{"formula": "bare Mo(110)", "case": "Mo(CO)6 adsorbed on a full inhibitor layer of hexafluoroacetylacetone (enol) (bound by Hhfac → C5HO2F6* + ½ H2; 2.6 per nm²), less one molecule per cell,, 1.54 nm² cell", "xc": "transition-state theory on r2SCAN+rVV10", "remark": "not checked against measurements; with estimated vibrations", "log10 of the frequency factor for molecular desorption in s⁻¹ at 250 °C": 20.5, "decadic logarithm of the molecular desorption rate constant in s⁻¹ at 150 °C": 7.0, "decadic logarithm of the molecular desorption rate constant in s⁻¹ at 250 °C": 9.6, "decadic logarithm of the molecular desorption rate constant in s⁻¹ at 350 °C": 11.3}
{"formula": "a-MoO3:OH (4.1 nm⁻², Mo native-oxide model) after MoF6 chemisorption, O-H* + MoF6 → O-MoF5* + HF", "case": "H2 adsorbed, 1.46 nm² cell", "xc": "transition-state theory on r2SCAN+rVV10", "remark": "not checked against measurements; one patch of a glass that a learned potential made; the precursor's own reaction is doubtful", "log10 of the frequency factor for molecular desorption in s⁻¹ at 250 °C": 12.5, "decadic logarithm of the molecular desorption rate constant in s⁻¹ at 150 °C": 12.7, "decadic logarithm of the molecular desorption rate constant in s⁻¹ at 250 °C": 12.6, "decadic logarithm of the molecular desorption rate constant in s⁻¹ at 350 °C": 12.6, "decadic logarithm of the molecular desorption rate constant in s⁻¹ at 450 °C": 12.6}
{"formula": "wurtzite CoO(0001) with 5.7 bridging OH per nm² (a model of cobalt's native oxide), carrying the product of O-H* + Mo(NtBu)2(NMe2)2 → O-Mo(NtBu)2(NMe2)* + HNMe2", "case": "H2 adsorbed, 1.40 nm² cell", "xc": "transition-state theory on r2SCAN+rVV10", "remark": "not checked against measurements; the reference surface relaxed to a lower form", "log10 of the frequency factor for molecular desorption in s⁻¹ at 250 °C": 12.3, "decadic logarithm of the molecular desorption rate constant in s⁻¹ at 150 °C": 12.5, "decadic logarithm of the molecular desorption rate constant in s⁻¹ at 250 °C": 12.5, "decadic logarithm of the molecular desorption rate constant in s⁻¹ at 350 °C": 12.4, "decadic logarithm of the molecular desorption rate constant in s⁻¹ at 450 °C": 12.4}
{"formula": "bare W(110) surface", "case": "MoO2Br2 adsorbed on a full inhibitor layer of aniline (bound by aniline → C6H6N* + ½ H2; 2.7 per nm²), 1.48 nm² cell", "xc": "transition-state theory on r2SCAN+rVV10", "remark": "not checked against measurements; with estimated vibrations", "log10 of the frequency factor for molecular desorption in s⁻¹ at 400 °C": 19.1}
{"formula": "methylated amorphous SiO2 (a model of SiOCH), with 2.8 Si-CH3 and 1.4 OH per nm², carrying the product of O-H* + Mo(C6H6)2 → O-Mo(C6H6)(C6H6·H)*", "case": "H2 adsorbed, 1.45 nm² cell", "xc": "transition-state theory on r2SCAN+rVV10", "remark": "not checked against measurements; one patch of a glass that a learned potential made; the slab may have a lower form", "log10 of the frequency factor for molecular desorption in s⁻¹ at 250 °C": 12.5, "decadic logarithm of the molecular desorption rate constant in s⁻¹ at 150 °C": 12.9, "decadic logarithm of the molecular desorption rate constant in s⁻¹ at 250 °C": 12.8, "decadic logarithm of the molecular desorption rate constant in s⁻¹ at 350 °C": 12.8, "decadic logarithm of the molecular desorption rate constant in s⁻¹ at 450 °C": 12.7}
{"formula": "amorphous HfO2 with 6.7 OH/nm²", "case": "HfCl4 adsorbed on a full inhibitor layer of 1-hexyne (bound by BuCCH + OH* → C6H9* + H2O; 5.0 per nm²), 1.19 nm² cell", "xc": "transition-state theory on r2SCAN+rVV10", "remark": "not checked against measurements; one patch of a glass that a learned potential made; with estimated vibrations", "log10 of the frequency factor for molecular desorption in s⁻¹ at 250 °C": 16.5}
{"formula": "bare C54-TiSi2(001)", "case": "H2 adsorbed on a full inhibitor layer of ethanol (bound by EtOH → C2H5O* + H*; 5.1 per nm²), 1.57 nm² cell", "xc": "transition-state theory on r2SCAN+rVV10", "remark": "this method missed its lab check on layers' densities and losses; the reference surface relaxed to a lower form; the slab has a lower form", "log10 of the frequency factor for molecular desorption in s⁻¹ at 250 °C": 11.0, "decadic logarithm of the molecular desorption rate constant in s⁻¹ at 150 °C": 11.7, "decadic logarithm of the molecular desorption rate constant in s⁻¹ at 250 °C": 11.6, "decadic logarithm of the molecular desorption rate constant in s⁻¹ at 350 °C": 11.5, "decadic logarithm of the molecular desorption rate constant in s⁻¹ at 450 °C": 11.4}
{"formula": "MoO2Br2-reacted AlN(0001) (N-H* → N-MoO2Br*, HBr byproduct) with an initial termination of NH2 on 3/4 and NH3 on 1/4 of the top Al sites", "case": "H2 adsorbed, 1.00 nm² cell", "xc": "transition-state theory on r2SCAN+rVV10", "remark": "not checked against measurements; the polar slab has an unscreened field; the precursor's own reaction is doubtful", "log10 of the frequency factor for molecular desorption in s⁻¹ at 250 °C": 12.6, "decadic logarithm of the molecular desorption rate constant in s⁻¹ at 150 °C": 12.7, "decadic logarithm of the molecular desorption rate constant in s⁻¹ at 250 °C": 12.7, "decadic logarithm of the molecular desorption rate constant in s⁻¹ at 350 °C": 12.7, "decadic logarithm of the molecular desorption rate constant in s⁻¹ at 450 °C": 12.7}
{"formula": "amorphous Ta2O5 with 4.7 OH per nm², carrying the product of O-H* + Ru(acac)2(CO)2 → O-Ru(acac)(CO)2* + Hacac", "case": "H2 adsorbed, 1.27 nm² cell", "xc": "transition-state theory on r2SCAN+rVV10", "remark": "not checked against measurements; one patch of a glass that a learned potential made; the precursor's own reaction is doubtful; the reference surface relaxed to a lower form; the slab has a lower form", "log10 of the frequency factor for molecular desorption in s⁻¹ at 250 °C": 12.4, "decadic logarithm of the molecular desorption rate constant in s⁻¹ at 150 °C": 12.5, "decadic logarithm of the molecular desorption rate constant in s⁻¹ at 250 °C": 12.5, "decadic logarithm of the molecular desorption rate constant in s⁻¹ at 350 °C": 12.4, "decadic logarithm of the molecular desorption rate constant in s⁻¹ at 450 °C": 12.4}